| formula | system | method | remark | ΔQ (+1/0) [amu^½ Å] | max. atomic displacement, +1/0 [angstrom] |
|---|---|---|---|---|---|
| tetragonal rutile SnO2 | substitutional Pt on the Sn site (Pt_{Sn}), spin magnetic moments of 1 and 0 μB in charge states +1 and 0, respectively | HSE06 | - | 1.21 | 0.07 |
| beta-Ga2O3 | substitutional S on the O site (S_{O}), O site surrounded by 3 Ga atoms averaging 1.91 Å away, m_tot(q = +1) = 1 μB, m_tot(q = 0) = 0 μB | HISS | one charge is never the lowest (negative U) | 2.89 | 0.23 |